Crystal & Case & Theory & Remark & Thermochemical threshold energy at 0 K [eV] \\
\hline
the gas-phase dissociative ionization e⁻ + SnCl3(SMe) → SnCl2(SMe)⁺ + Cl + 2 e⁻ & - & r²SCAN-D4//ωB97X-D3(BJ) & not checked against measurements & 11.41 \\
gas-phase dissociative ionization e⁻ + ZnEt(OtBu) → ZnEt⁺ + OtBu + 2 e⁻ & - & r²SCAN-D4//ωB97X-D3(BJ) & not checked against measurements & 10.71 \\
gas-phase reaction e + TaCl4(NH2) → TaCl3(NH2) + Cl⁺ + 2e & - & PBE0-D3(BJ)//ωB97X-D3(BJ) & not checked against measurements & 16.88 \\
gas-phase reaction e + TeOBr → TeBr + O⁺ + 2e & - & r²SCAN-D4//ωB97X-D3(BJ) & not checked against measurements & 17.48 \\
gas-phase dissociative ionization e⁻ + NEtMe → NEt + CH3⁺ + 2 e⁻ & parent molecule: ethylmethylaminyl radical & B2GP-PLYP-D3(BJ)//ωB97X-D3(BJ) & not checked against measurements & 12.82 \\
the gas-phase dissociative ionization e⁻ + W(CO)2 → W(CO) + CO⁺ + 2 e⁻ & - & r²SCAN-D4//ωB97X-D3(BJ) & not checked against measurements; a ground state's spin is unsure & 16.30 \\
gas-phase reaction e + RuH2(PF3)2 → RuH(PF3)2 + H⁺ + 2e & - & PBE0-D3(BJ)//ωB97X-D3(BJ) & not checked against measurements & 16.49 \\
gas-phase dissociative ionization e⁻ + Zr(NH2)2(NMe2)2 → Zr(NH2)2(NMe2) + NMe2⁺ + 2 e⁻ & - & B2GP-PLYP-D3(BJ)//ωB97X-D3(BJ) & not checked against measurements; a ground state's spin is unsure; the ion is taken intact, though it has a lower isomer & 12.63 \\
gas-phase DEA reaction AsBr2 + e⁻ → AsBr⁻ + Br & - & B2GP-PLYP-D3(BJ)//ωB97X-D3(BJ) & not checked against measurements & 1.25 \\
gas-phase EI fragmentation InH(OH) + e⁻ → [In(OH)]⁺ + H + 2e⁻ & - & CCSD(T)//ωB97X-D3(BJ) & not checked against measurements & 9.98 \\
the gas-phase ion-pair formation e⁻ + CF3CH2CF3 → CF3CHCF3⁺ (rearranged) + H⁻ + e⁻ & parent molecule: 1,1,1,3,3,3-hexafluoropropane & ωB97M-V//ωB97X-D3(BJ) & not checked against measurements & 12.98 \\
gas-phase dipolar dissociation e⁻ + S2F2 → SF⁺ + SF⁻ + e⁻ & parent molecule: disulfur difluoride & CCSD(T)//ωB97X-D3(BJ) & not checked against measurements & 11.13 \\